DFT results

formula; symmetry; theory; remark; energy of mixing from CaF2 and CaBr2 in the Fm-3m structure [meV/atom]
cubic CaBrF (calcium fluorobromide); F-43m; PBEsol+D3(BJ); doubtful: the cell and its end members may not have kept one structure; 358.9